Computed values

Q: What does r2SCAN meta-GGA give for DyMo6Se8 [R-3]?
A: The real relative permittivity (n² − k²) at 633 nm is 21 and the imaginary dielectric function ε_2(633 nm) is 11.

Q: What does r2SCAN meta-GGA give for MoFe5 [No. 216]?
A: The mean atomic volume is 12.5 Å³ per atom.

Q: What does r2SCAN meta-GGA give for CuZrTiS4 [No. 74]?
A: The absolute value of the nuclear quadrupole coupling constant of zirconium is 5.85 MHz, the highest pure quadrupole resonance frequency of zirconium is 1.71 MHz, the zz component of the Ti electric-field-gradient tensor in its principal axis system is 1.14 ×10²¹ V/m², the Ti quadrupolar asymmetry parameter η_Q is 0.03, the absolute value of the nuclear quadrupole coupling constant of titanium is 6.78 MHz and the highest pure quadrupole resonance frequency of titanium is 1.45 MHz.

Task: estimate the r2SCAN meta-GGA result for Y6AgIn2 [No. 136].
Answer: mean atomic volume 28.3 Å³ per atom